{"compound": "SiO2/4H-SiC(1-100) interface with one nearby C atom replaced by Si", "system": "2.1 Å into the 4H-SiC from interface 2, at a site bonded to 4 Si", "method": "TASK", "remark": "one site in one model; one charge is only metastable; includes a wider rearrangement of the stack; its rebonding leaves an atom further out short of a bond; not converged with the cell's size; its depth differs with its charge; the same calculation in HSE06 missed its lab check", "(+4/+3) charge transition level above the VBM of 4H-SiC [eV]": -0.25, "(+4/+2) charge transition level above the VBM of 4H-SiC [eV]": -0.36}